First-principles data

InF3(01-12), ligand transfer F* + Zn(CH3)2 → CH3* + ZnF(CH3), which hands CH3 to a top In atom (originally bonded to 6 F), 1.17 nm² cell by r2SCAN+rVV10 (remark: the saddle may be that of another motion) → r(C-In) at the TS, bond formed 2.35 Å, r(Zn-F) at the TS, bond formed 2.25 Å, interatomic Zn-C distance in the activated complex (bond cleaved by the reaction) 2.05 Å, r‡(F-In), shorter of two cleaved bonds 2.12 Å, F–In distance at the saddle point, longer of two bonds broken by the reaction 2.19 Å, lower bound on the imaginary frequency of the transition state 43 cm⁻¹